First-principles data

According to ωB97X-D3(BJ), gaseous Ca(O2CH) (name: (formato)calcium) has a net atomic charge of calcium in the Hirshfeld scheme of 0.45 e, a Hirshfeld charge on the formato ligand of -0.45 e, a Hirshfeld spin density on Ca of 0.97 and a Hirshfeld spin population on the formato ligand of 0.03.
At the ωB97X-D3(BJ) level, gaseous CaO (name: calcium monoxide) shows a net atomic charge of calcium in the Hirshfeld scheme of 0.78 e and a net atomic charge of oxygen in the Hirshfeld scheme of -0.78 e.
According to ωB97X-D3(BJ), gaseous Ca(OH)⁻ (singlet, anion of: hydroxocalcium) has a net atomic charge of calcium in the Hirshfeld scheme of -0.52 e and a Hirshfeld charge on the OH ligand of -0.48 e.
At the ωB97X-D3(BJ) level, gaseous CaF2⁺ (doublet, cation of: calcium difluoride) shows a net atomic charge of calcium in the Hirshfeld scheme of 1.32 e, a Hirshfeld atomic charge of each F of -0.16 e, a Hirshfeld spin density on Ca of -0.01 and a Hirshfeld spin population on each F atom of 0.51.
At the ωB97X-D3(BJ) level, gaseous Ca(allyl) (name: (allyl)calcium) shows a net atomic charge of calcium in the Hirshfeld scheme of 0.36 e, a Hirshfeld charge on the C3H5 (allyl) ligand of -0.37 e, a Hirshfeld spin density on Ca of 0.94 and a Hirshfeld spin population on the allyl ligand of 0.06.
According to ωB97X-D3(BJ), gaseous CaS (name: calcium monosulfide) has a net atomic charge of calcium in the Hirshfeld scheme of 0.76 e and a net atomic charge of sulfur in the Hirshfeld scheme of -0.76 e.
According to ωB97X-D3(BJ), gaseous CaI2 (name: calcium diiodide) has a net atomic charge of calcium in the Hirshfeld scheme of 0.75 e and a Hirshfeld atomic charge of each I of -0.37 e.
According to ωB97X-D3(BJ), gaseous CaMe⁻ (singlet, anion of: methylcalcium) has a net atomic charge of calcium in the Hirshfeld scheme of -0.44 e and a Hirshfeld charge of the methyl ligand of -0.56 e.